ordered Cd0.5Hg0.5S in Pna21, (001) biaxial strain, ε = -1.5% / DFT (PBEsol) (remark: doubtful: the gap is so narrow that the bands may be inverted) / hole eff. mass (directional harmonic avg.): 0.118 m0
MgBe2Zn2S5 in R3m, (10-10) biaxial strain, ε = -2% / DFT (PBEsol) / hole eff. mass (directional harmonic avg.): 0.522 m0 / elastic strain energy: 7.062 meV atom⁻¹ / mean in-plane normal stress in the tension-positive convention: -3.122 GPa
MgCu2SiSe4 in Pmn21, [010] axis strained by +1%, remaining dimensions unchanged / r2SCAN meta-GGA / hole eff. mass (directional harmonic avg.): 0.539 m0 / elastic strain energy: 0.582 meV atom⁻¹ / uniaxial stress (tension positive): 0.951 GPa
Be2Zn3S5 in R3m / r2SCAN meta-GGA / hole eff. mass (directional harmonic avg.): 0.521 m0
LiScSn2O6 in R3 / DFT (PBEsol) (remark: doubtful) / hole eff. mass (directional harmonic avg.): 3.452 m0
NaAlSiO4 in I-4 / HSE06 hybrid DFT (remark: doubtful) / hole eff. mass (directional harmonic avg.): 8.892 m0
Fr3KBr4 in Cmmm, +3% axial strain in the [010] direction / HSE06 hybrid DFT (remark: doubtful) / hole eff. mass (directional harmonic avg.): 1.367 m0
C2H2N4O12 in P21/c, -2.4% biaxial strain in the (010) plane / rVV10 / hole eff. mass (directional harmonic avg.): 3.064 m0 / elastic strain energy: 1.075 meV atom⁻¹ / mean in-plane normal stress in the tension-positive convention: -0.694 GPa
NaLiBeGeSe4 in I-4 / r2SCAN meta-GGA / hole eff. mass (directional harmonic avg.): 0.645 m0
C2H5N3O3 in Cc, pressurized to 2 GPa / HISS (remark: doubtful) / hole eff. mass (directional harmonic avg.): 3.338 m0
tellurium(IV) oxide (TeO2) in C2/c, shear strain of +4.5% between the [100] and [010] directions / rev-vdW-DF2 / hole eff. mass (directional harmonic avg.): 1.046 m0 / elastic strain energy: 1.942 meV atom⁻¹ / σ_shear: 0.855 GPa
MgAsF5 in Immm / DFT (PBEsol) (remark: doubtful) / hole eff. mass (directional harmonic avg.): 1.940 m0
C18H14O2S2 in P-1, pressurized to 4 GPa / r2SCAN+D3(BJ)-ATM (remark: doubtful) / hole eff. mass (directional harmonic avg.): 1.241 m0
Zn3P2O8 in Cmce / r2SCAN meta-GGA / hole eff. mass (directional harmonic avg.): 2.589 m0
MgSnS2 in P4/nmm / DFT (PBEsol) / hole eff. mass (directional harmonic avg.): 0.268 m0 / median optical transition energy E_med: 3.266 eV
tristrontium aluminate (Sr3Al2O6) in I4/mmm, (100) biaxial strain, ε = -1.2% / r2SCAN meta-GGA / hole eff. mass (directional harmonic avg.): 1.083 m0 / elastic strain energy: 2.419 meV atom⁻¹ / mean in-plane normal stress in the tension-positive convention: -2.393 GPa
BeZn5S5Se in P3m1 / DFT (PBEsol) / hole eff. mass (directional harmonic avg.): 0.413 m0 / G_VRH: 34.81 GPa / modulus of elasticity (Hill average): 90.91 GPa / single-crystal elastic constant C11: 123.7 GPa / single-crystal elastic constant C12: 57.17 GPa
lanthanum zirconium oxide pyrochlore, (001) biaxial strain, ε = -2% / SCAN / hole eff. mass (directional harmonic avg.): 0.821 m0
LiVRhTl in F-43m / r2SCAN meta-GGA / hole eff. mass (directional harmonic avg.): 0.372 m0 / G_VRH: 33.88 GPa / modulus of elasticity (Hill average): 93.94 GPa / single-crystal elastic constant C11: 168.4 GPa / single-crystal elastic constant C12: 122.2 GPa
NiTa2Cl12 in P-1 / r2SCAN meta-GGA (remark: doubtful) / hole eff. mass (directional harmonic avg.): 3.697 m0
Tl3Na6SbAs2O12 in I222 / r2SCAN meta-GGA (remark: doubtful) / hole eff. mass (directional harmonic avg.): 1.468 m0
Al3B2Sb5 in I-4m2 / TASK / hole eff. mass (directional harmonic avg.): 0.202 m0
LiTaS3 in Pnma / DFT (PBEsol) (remark: doubtful: the gap is so narrow that the bands may be inverted) / hole eff. mass (directional harmonic avg.): 0.600 m0
K2NiF4-type distrontium stannate in I4/mmm, pressurized to 3 GPa / vdW-DF-cx / hole eff. mass (directional harmonic avg.): 1.361 m0